| Formula | Symmetry | Method | Remark | Mean distance from Fe to its 12 nearest neighbours [Å] |
|---|---|---|---|---|
| VFe2Ni9 | Immm | r2SCAN meta-GGA | doubtful | 2.489 |